Simulation summary

clean AlN(10-10) surface, F atom (bonded to W; F-W 1.87 Å) of intact adsorbed WF6, coverage 1.08 per nm² by PBEsol ΔSCF on r2SCAN+rVV10 geometries (remark: not checked against measurements; partly dissociated, with a bond stretched by over 18%; at best metastable, as a reacted form is lower; less sure, as electrons probably drifted into a level that the hole pulls down) → chemical shift ΔEb of the fluorine 1s binding energy relative to fluorine bonded to tungsten in WF6 vapour -3.39 eV